Simulation summary

gaseous Sb(iPr)Cl2, name: dichloro(isopropyl)antimony by r²SCAN-D4//ωB97X-D3(BJ) (remark: not checked against measurements) → VIE 8.91 eV, IP_ad 8.45 eV, adiabatic electron affinity EA_ad 1.64 eV, anion vertical electron detachment energy (VEDE) 3.20 eV
gaseous ReOCl, name: chlorooxorhenium by r²SCAN-D4//ωB97X-D3(BJ) (remark: not checked against measurements) → VIE 8.87 eV, IP_ad 8.84 eV, vertical electron affinity (VEA) 1.69 eV, adiabatic electron affinity EA_ad 1.94 eV, anion vertical electron detachment energy (VEDE) 2.19 eV
gaseous Sn(CF3), name: (trifluoromethyl)tin by ωB97M-V//ωB97X-D3(BJ) (remark: not checked against measurements) → VIE 7.78 eV, IP_ad 7.69 eV, vertical electron affinity (VEA) 1.52 eV, adiabatic electron affinity EA_ad 1.63 eV, anion vertical electron detachment energy (VEDE) 1.69 eV
gaseous N2H2, name: diazene by PBE0-D3(BJ)//ωB97X-D3(BJ) → VIE 10.13 eV, IP_ad 9.40 eV
gaseous Mg(OAc)2, name: bis(acetato)magnesium by r²SCAN-D4//ωB97X-D3(BJ) (remark: not checked against measurements) → VIE 9.83 eV, adiabatic IE with rearrangement upon ionization 9.72 eV
gaseous IrMe(CO)2, name: dicarbonyl(methyl)iridium by CCSD(T)//ωB97X-D3(BJ) (remark: not checked against measurements) → VIE 8.84 eV, IP_ad 8.10 eV, vertical electron affinity (VEA) 1.36 eV, adiabatic electron affinity EA_ad 1.72 eV, anion vertical electron detachment energy (VEDE) 2.04 eV
gaseous WHF5, name: pentafluorohydridotungsten by ωB97M-V//ωB97X-D3(BJ) (remark: not checked against measurements) → VIE 13.02 eV, adiabatic IE with rearrangement upon ionization 8.86 eV, vertical electron affinity (VEA) 2.26 eV, adiabatic electron affinity EA_ad 3.17 eV, anion vertical electron detachment energy (VEDE) 3.81 eV
gaseous Ga(EtCp), name: (ethylcyclopentadienyl)gallium by B2GP-PLYP-D3(BJ)//ωB97X-D3(BJ) (remark: not checked against measurements) → VIE 8.46 eV, IP_ad 7.82 eV